{"formula": "monoclinic hafnium(IV) oxide", "case": "missing O atom, charge +1, spin 1/2, on the O site with 3 Hf at a mean 2.08 Å, about C1 symmetry, nucleus: O with 3 Hf at 2.05 to 2.11 Å, 3.65 Å from the atom with the most spin", "xc": "HSE06", "¹⁷O isotropic hyperfine coupling constant [MHz]": -10.1, "uniaxial hyperfine constant b of the oxygen-17 nucleus (A∥ = a + 2b) [MHz]": -2.99, "¹⁷O quadrupole coupling constant [MHz]": 0.72, "electric field gradient asymmetry parameter": 0.69, "atomic spin population (Voronoi partitioning) [electrons]": 0.043, "integrated s spin density inside the atomic PAW sphere [electrons]": 0.001}
{"formula": "C-type yttrium sesquioxide", "case": "missing O atom, charge +1, spin 1/2, about C1 symmetry, nucleus: O with 4 Y at 2.24 to 2.34 Å, 4.54 Å from the atom with the most spin", "xc": "r2SCAN on HSE06 geometries", "remark": "in a test radical the isotropic part was over 25% off the all-electron value", "¹⁷O isotropic hyperfine coupling constant [MHz]": -9.33, "uniaxial hyperfine constant b of the oxygen-17 nucleus (A∥ = a + 2b) [MHz]": -2.56}
{"formula": "wurtzite zinc monoxide", "sg": "#186", "case": "N at the O position next to N at the O position, charge +1, spin 1/2, about C1 symmetry, nucleus: O with 4 Zn at 1.92 to 1.98 Å, 3.82 Å from the atom with the most spin", "xc": "DD-PBE0 on HSE06 geometries", "remark": "this charge is never the stable one", "¹⁷O isotropic hyperfine coupling constant [MHz]": -15.6, "uniaxial hyperfine constant b of the oxygen-17 nucleus (A∥ = a + 2b) [MHz]": -2.69, "atomic spin population (Voronoi partitioning) [electrons]": 0.017}
{"formula": "alpha-aluminum(III) oxide", "case": "Fe at the Al position, charge -2, spin 3/2, about C3 symmetry, nucleus: O with 4 Al at 1.85 to 1.97 Å, 3.23 Å from the atom with the most spin, mean of 3 alike", "xc": "DD-PBE0 on HSE06 geometries", "¹⁷O isotropic hyperfine coupling constant [MHz]": -0.26, "uniaxial hyperfine constant b of the oxygen-17 nucleus (A∥ = a + 2b) [MHz]": -0.38, "¹⁷O quadrupole coupling constant [MHz]": 2.32, "atomic spin population (Voronoi partitioning) [electrons]": 0.003}
{"formula": "alpha-quartz SiO2", "sg": "P3221", "case": "Cu on Si's site, charge +1, spin 2, about C2 symmetry, nucleus: O with 2 Si at 1.59 to 1.63 Å, 4.22 Å from the atom with the most spin, mean of 2 alike", "xc": "r2SCAN on HSE06 geometries", "remark": "a lower, rearranged state exists; in a test radical the isotropic part was over 25% off the all-electron value", "¹⁷O isotropic hyperfine coupling constant [MHz]": -3.05, "uniaxial hyperfine constant b of the oxygen-17 nucleus (A∥ = a + 2b) [MHz]": -2.88}
{"formula": "monoclinic ZrO2", "sg": "P21/c", "case": "C on O's site, charge -1, spin 1/2, on the O site with 4 Zr at a mean 2.21 Å, about C1 symmetry, nucleus: O with 4 Zr at 2.16 to 2.25 Å, 2.69 Å from the atom with the most spin", "xc": "PBEsol on HSE06 geometries", "remark": "this charge is never the stable one", "¹⁷O isotropic hyperfine coupling constant [MHz]": -6.98, "uniaxial hyperfine constant b of the oxygen-17 nucleus (A∥ = a + 2b) [MHz]": -5.90, "¹⁷O quadrupole coupling constant [MHz]": -0.68, "atomic spin population (Voronoi partitioning) [electrons]": 0.039}
{"formula": "β-gallium sesquioxide", "case": "native O interstitial next to a native O interstitial, charge +1, spin 1/2, about C1 symmetry, nucleus: O with 1 O at 1.43 Å and 2 Ga at 1.89 to 1.94 Å, 2.46 Å from the atom with the most spin", "xc": "DD-PBE0 on HSE06 geometries", "remark": "this charge is never the stable one", "¹⁷O isotropic hyperfine coupling constant [MHz]": -2.46, "uniaxial hyperfine constant b of the oxygen-17 nucleus (A∥ = a + 2b) [MHz]": -2.79, "¹⁷O quadrupole coupling constant [MHz]": -15.5, "atomic spin population (Voronoi partitioning) [electrons]": 0.012}
{"formula": "Si2N2O", "sg": "Cmc21", "case": "Zn on Si's site, charge +1, spin 3/2, about C1 symmetry, nucleus: O with 1 Si at 1.58 Å and 1 Zn at 1.81 Å, 2.97 Å from the atom with the most spin", "xc": "PBEsol on HSE06 geometries", "remark": "not fully relaxed", "¹⁷O isotropic hyperfine coupling constant [MHz]": -1.83, "uniaxial hyperfine constant b of the oxygen-17 nucleus (A∥ = a + 2b) [MHz]": -5.31, "¹⁷O quadrupole coupling constant [MHz]": -4.28, "atomic spin population (Voronoi partitioning) [electrons]": 0.115}
{"formula": "bixbyite diindium trioxide", "sg": "#206", "case": "N at the O position, charge +3, spin 1, about C1 symmetry, nucleus: O with 4 In at 2.15 to 2.25 Å, 2.86 Å from the atom with the most spin", "xc": "DD-PBE0 on HSE06 geometries", "¹⁷O isotropic hyperfine coupling constant [MHz]": -3.44, "uniaxial hyperfine constant b of the oxygen-17 nucleus (A∥ = a + 2b) [MHz]": -2.21, "¹⁷O quadrupole coupling constant [MHz]": -1.22, "atomic spin population (Voronoi partitioning) [electrons]": 0.031}
{"formula": "InGaZnO4", "sg": "P2/m", "case": "N on O's site next to N on O's site, Ga and Zn ordered in rows, charge +3, spin 1/2, on the O site with 2 Ga and 2 Zn at a mean 1.99 Å and the O site with 1 Ga and 3 In at a mean 2.15 Å, about Cs symmetry, nucleus: O with 1 Zn at 1.94 Å and 3 In at 2.14 to 2.30 Å, 2.76 Å from the atom with the most spin, mean of 2 alike", "xc": "PBEsol on HSE06 geometries", "¹⁷O isotropic hyperfine coupling constant [MHz]": 0.04, "uniaxial hyperfine constant b of the oxygen-17 nucleus (A∥ = a + 2b) [MHz]": -3.92, "¹⁷O quadrupole coupling constant [MHz]": 1.59, "atomic spin population (Voronoi partitioning) [electrons]": 0.024}
{"formula": "rutile titanium(IV) oxide", "sg": "#136", "case": "missing O atom, charge +1, spin 1/2, about Cs symmetry, nucleus: O with 3 Ti at 1.87 to 2.05 Å, 2.05 Å from the atom with the most spin", "xc": "HSE06", "remark": "the defect's images may have set the spin's place; its structure isn't quite that of the measured centre", "¹⁷O isotropic hyperfine coupling constant [MHz]": 5.23, "uniaxial hyperfine constant b of the oxygen-17 nucleus (A∥ = a + 2b) [MHz]": -1.89, "¹⁷O quadrupole coupling constant [MHz]": 1.82, "electric field gradient asymmetry parameter": 0.30, "atomic spin population (Voronoi partitioning) [electrons]": 0.014, "integrated s spin density inside the atomic PAW sphere [electrons]": -0.001}
{"formula": "periclase (magnesium monoxide)", "case": "C at the O position, charge +3, spin 1/2, about Cs symmetry, nucleus: O with 6 Mg at 2.07 to 2.15 Å, 2.48 Å from the atom with the most spin", "xc": "DD-PBE0 on HSE06 geometries", "remark": "this charge is never the stable one", "¹⁷O isotropic hyperfine coupling constant [MHz]": -28.1, "uniaxial hyperfine constant b of the oxygen-17 nucleus (A∥ = a + 2b) [MHz]": -9.10, "¹⁷O quadrupole coupling constant [MHz]": 0.82, "atomic spin population (Voronoi partitioning) [electrons]": 0.053}